DFT results

CuAg2NTe4 (I-42m) / WC / density of states within about 0.4 eV of the Fermi energy: 0.639 states/eV per atom
In5Ga3N4As4 (R3m) / GAM / density of states within about 0.4 eV of the Fermi energy: 0.091 states/eV per atom